Computed values

With Boltzmann equation in r2SCAN, we obtain for GaScMnS₄ (Pnma) (remark: without scattering by spins) a lattice thermal conductivity anisotropy ratio κ_max/κ_min at room temperature (BTE, r2SCAN) of 1.54, a lattice contribution to the thermal conductivity along the least conducting axis at room temperature, calculated by solving the BTE with the r²SCAN functional of 2.40 W/(m·K) and a Tr(κ_L)/3 (r2SCAN, T = 300 K) of 3.18 W/(m·K).

Calculations on LiBC (P6₃/mmc) with r2SCAN with the gap of HSE06, with independent particles yield a highest principal refractive index n_max (1310 nm) of 3.34.